Computed values

Kr [Im-3m] by r2SCAN+D4 (remark: doubtful: it includes the strain energy of another functional's geometry) => ΔE vs. HCP 2.99 meV/atom